Calculated properties

Task: estimate the transition-state theory on rev-vdW-DF2//r2SCAN+rVV10 (no better than guessing on published processes) result for the initial uptake of RuO4 after the inhibitor acetic acid (100 Pa; a full layer wherever it stays) on bare Ru(0001) versus methylated amorphous SiO<sub>2</sub> (a model of SiOCH), with 2.8 Si-CH<sub>3</sub> and 1.4 OH per nm² (gas-phase precursor at a pressure of 10 Pa) (remark: this method missed its lab check on sticking probabilities; first steps on ideal surfaces, not a film's selectivity; one patch of a glass that a learned potential made; the limits are for a further step that takes 1 s or no time; the slab may have a lower form; this approach missed its lab check on selectivity; uptake on Ru(0001) is rough; uptake on SiOCH may be too low).
Answer: lower bound on log10(r<sub>uptake</sub> on Ru(0001) / r<sub>uptake</sub> on SiOCH) at 250 °C 2.3, lower bound on log10(r<sub>uptake</sub> on Ru(0001) / r<sub>uptake</sub> on SiOCH) at 350 °C -0.9, upper bound on log10 of the uptake-rate ratio, Ru(0001) to SiOCH, at 250 °C 4.3 and upper bound on log10 of the uptake-rate ratio, Ru(0001) to SiOCH, at 350 °C 5.6